Computed values

Compound & Space group & Case & Method & Result \\
\hline
monoclinic As2Se2S & C2/m & - & r2SCAN+rVV10 & dν/dP of the highest-wavenumber mode -13.7 cm-1/GPa; mode Grüneisen parameter γ(ω_max) -0.82; minimum mode Grüneisen parameter for frequencies at or above 50 cm-1 -0.82; B 20 GPa \\
orthorhombic SrNb6O16 & Amm2 & hole carriers & HSE06 + SOC & absolute Seebeck coefficient S(T = 300 K) at doping level N = 1e+18 cm⁻³ 654 uV/K; absolute Seebeck coefficient S(T = 300 K) at doping level N = 1e+19 cm⁻³ 455 uV/K; absolute Seebeck coefficient S(T = 300 K) at doping level N = 1e+20 cm⁻³ 257 uV/K; absolute Seebeck coefficient S(T = 300 K) at doping level N = 1e+21 cm⁻³ 68 uV/K \\